Simulation summary

Within harmonic transition-state theory on RPBE//rev-vdW-DF2, the step Al(C2H5)2I* → Al(C2H5)I* + C2H5* on the θ phase of CuAl2, (101) facet, Al/Cu-terminated (remark: a bond is so stretched that an adsorbate may be little more than its pieces; the barrier may be far too high, as the path may not begin at the reactant's lowest pose; no saddle was found on the path) is found to have a lg(k_fwd/s⁻¹) at 200 °C of 7.8, a lg(k_fwd/s⁻¹) at 300 °C of 8.7 and a lg(k_fwd/s⁻¹) at 400 °C of 9.4.

the surface reaction SiH3Cl* → SiH3* + Cl* over CoSi(100) (Co/Si termination) at an acac coverage of 2.6 per nm² (1.56 nm² cell, acac: acetylacetonate) was studied in harmonic transition-state theory on RPBE//rev-vdW-DF2 (remark: the barrier may be too high, as the path starts above the reactants' lowest state; the reactant is unbound in this method, so this means little), where its lg(k_fwd/s⁻¹) at 200 °C equals 2.1, its lg(k_fwd/s⁻¹) at 300 °C equals 3.9 and its lg(k_fwd/s⁻¹) at 400 °C equals 5.2.

the reaction Al(N(CH3)2)3* → Al(N(CH3)2)2* + N(CH3)2* on Al-terminated RuAl(100) precovered with 1.9 chd per nm² (1.61 nm² cell, chd: 1,3-cyclohexadiene) was studied in harmonic transition-state theory on RPBE//rev-vdW-DF2 (remark: the layer rearranges into a higher form than its reference, and a lower one may exist; may be too fast, as any rise to the separated fragments isn't counted; the reactant is unbound in this method, so this means little), where its lg(k_fwd/s⁻¹) at 200 °C equals 6.1, its lg(k_fwd/s⁻¹) at 300 °C equals 7.3 and its lg(k_fwd/s⁻¹) at 400 °C equals 8.1.

Within harmonic transition-state theory on r²SCAN+rVV10//rev-vdW-DF2, the reaction N2H4* → 2 NH2* on Rh(111) precovered with 1.9 (MeCp) per nm² (lateral cell area: 1.57 nm²) (remark: the same calculation in rev-vdW-DF2 missed its lab check on clean surfaces' barriers; the slab's lower magnetic state isn't used) is found to have a lg(k_fwd/s⁻¹) at 200 °C of 8.3, a lg(k_fwd/s⁻¹) at 300 °C of 9.0, a lg(k_fwd/s⁻¹) at 400 °C of 9.5 and a log10 of the site-normalized backward rate constant in s⁻¹ at unit coverages, 300 °C of -3.8.